Calculations on Ti2CuIn (space group I4/mmm) with DFT (r2SCAN) yield a largest atomic moment of 0.90 μB, a magnetisation of 0.00 T, a size of the spin polarisation at Fermi level of 0.00 % and a lead of parallel spins over the best other order of -17 meV per magnetic atom.